First-principles data

[r2SCAN+rVV10] orthorhombic K3SnIrCl8 (space group Pmn21): enthalpy of formation = -1.64 eV/atom
[r²SCAN] tetragonal SrNb2As2 (space group I4/mmm): bare Drude plasma energy = 3.88 eV, lowest bare plasma energy over all polarisations = 2.18 eV, lowest plasmon excitation energy = 16.62 eV, solar absorptivity of the opaque material = 54 %, fraction of daylight transmitted by a 10-nm-thick film = 29 %, bandwidth of hyperbolic dispersion = 0.36 eV
[r2SCAN+rVV10] monoclinic AuOsBr6 (space group C2/m): mean Bader charge on gold atoms = 0.45 e, mean Bader charge on osmium atoms = 1.11 e, mean Bader charge on bromine atoms = -0.26 e
[HSE] monoclinic Sr2YReO6 (space group P21/c): calculated energy band gap = 1.36 eV
[r²SCAN] rhombohedral Ca2Ni5Zn12 (space group R-3m): interband imaginary permittivity ε″ at 0.5 eV = 117, interband imaginary permittivity ε″ at 0.75 eV = 65, interband imaginary permittivity ε″ at 1 eV = 39, interband imaginary permittivity ε″ at 1.25 eV = 32, interband imaginary permittivity ε″ at 1.5 eV = 23, interband imaginary permittivity ε″ at 2 eV = 16
[r²SCAN] LaAg3 (space group Cmcm): L* (CIELAB colour) = 80, CIELAB a* = 3, b* value = 5, colour coordinate C* (CIELAB) = 6
[r²SCAN] hexagonal BaSr2Au6 (space group P6/mmm): real part ε_1 of the complex permittivity for 633 nm light = -1.5, absorptive part ε_2 of the complex permittivity for 633 nm light = 13
[r2SCAN+rVV10] rhombohedral Tb7FeI12 (space group R-3): modulus of rigidity (G) = 14.4 GPa, elastic modulus (E) = 35.4 GPa, Poisson ratio = 0.23, density ρ = 6.14 g cm⁻³, bulk modulus = 21.8 GPa, elastic anisotropy index Aᵁ = 0.17
[r²SCAN] tetragonal LiVN2 (space group I-42d): ΔE(VB1–VB2) = 0.23 eV
[r²SCAN] tetragonal Ni5InGa2 (space group I4/mmm): electron occupation of the 4s subshell per gallium atom = 1.1, occupied Ga 4s band centre relative to E_F = -7.85 eV, electron occupation of the 4p subshell per gallium atom = 2.5, occupied Ga 4p band centre relative to E_F = -4.77 eV
[r²SCAN] tetragonal TiV2Cr (space group P4/mmm): titanium electric field gradient (V_zz) = -0.12 ×10²¹ V/m², η_Q(Ti) = 0.00, size of the Ti NMR quadrupolar coupling C_Q = 0.714 MHz, highest NQR transition frequency for Ti = 0.153 MHz, vanadium electric field gradient (V_zz) = 0.61 ×10²¹ V/m², η_Q(V) = 0.00
[r²SCAN] rhombohedral YScPTe (space group R3m): Fermi-level density of states = 0.52 per eV per atom
[r²SCAN] trigonal Y2Cu6Ga (space group P-3m1): nearest-neighbour Cu–Cu distance = 2.45 angstrom, distance between the nearest copper and gallium atoms = 2.55 angstrom, distance between the nearest yttrium and copper atoms = 2.89 angstrom
[r2SCAN + spin-orbit coupling] monoclinic C16H12N6O6 (space group P21/c): energy separation of the spin-split valence bands = 0.00 meV, valence-band spin-splitting strength α_v = 0.00 eV Å, spin-orbit-induced spin splitting in the conduction band = 0.00 meV, conduction-band spin-splitting constant α = 0.00 eV Å
[r²SCAN] SrCaYBiO6 (space group P-1): bulk modulus divided by modulus of rigidity = 1.92, longitudinal wave velocity = 6.08 km/s, speed of sound (transverse waves) = 3.37 km/s, Debye-averaged speed of sound = 3.75 km/s, Debye temperature = 460 K, minimum lattice thermal conductivity = 1.2 W/m-K
[r²SCAN] NbPdCu2 (space group Pmmn): interband imaginary permittivity ε″ at 3 eV = 17, interband imaginary permittivity ε″ at 5 eV = 9.0
[r2SCAN shifted to the HSE06 gap] tetragonal K2TaVO6 (space group P4mm): refractive index extrapolated to infinite wavelength = 2.27, ε_∞ = 5.13, 589 nm refractive index = 2.42, long-wavelength birefringence = 0.221, Δn at 589 nm = 0.344, absorption threshold for vertical transitions at α = 1 μm⁻¹ = 2.96 eV
[r²SCAN] hexagonal TaNi6Al (space group P63/mmc): σ_abs/V for a small spherical nanoparticle in water at λ = 400–700 nm = 9.8 μm²/μm³, σ_abs/V for a small spherical nanoparticle in water at λ = 700–1350 nm = 2.8 μm²/μm³
[r2SCAN+U] Cr2(PO4)I (space group P21/c): modulus of rigidity (G) = 38.7 GPa, elastic modulus (E) = 101 GPa, Poisson ratio = 0.31, density ρ = 4.38 g cm⁻³, bulk modulus = 83.1 GPa, elastic anisotropy index Aᵁ = 1.8
[r²SCAN] monoclinic Co3Ni2Pd2 (space group C2/m): electron occupation of the 3d subshell per cobalt atom = 7.7, occupied Co 3d band centre relative to E_F = -3.27 eV, electron occupation of the 3d subshell per nickel atom = 8.8, occupied Ni 3d band centre relative to E_F = -2.18 eV, electron occupation of the 4d subshell per palladium atom = 9.4, occupied Pd 4d band centre relative to E_F = -3.16 eV
[r²SCAN] orthorhombic LaNiSi2 (space group Cmcm): lanthanum electric field gradient (V_zz) = 4.30 ×10²¹ V/m², η_Q(La) = 0.92, size of the La NMR quadrupolar coupling C_Q = 21.4 MHz, highest NQR transition frequency for La = 4.17 MHz, nickel electric field gradient (V_zz) = 1.60 ×10²¹ V/m², η_Q(Ni) = 0.33
[r²SCAN] tetragonal Nb3Co5B2 (space group P4/mbm): magnetic moment on the boron atom = -0.04 Bohr magnetons
[r²SCAN] cubic TiPtAuZn (space group F-43m): mean Bader charge on titanium atoms = 1.61 e, mean Bader charge on platinum atoms = -1.21 e, mean Bader charge on gold atoms = -0.90 e, mean Bader charge on zinc atoms = 0.51 e
[r²SCAN] orthorhombic FeCoB (space group Pmma): nearest-neighbour B–B distance = 1.84 angstrom, distance between the nearest cobalt and boron atoms = 2.05 angstrom, distance between the nearest iron and boron atoms = 2.16 angstrom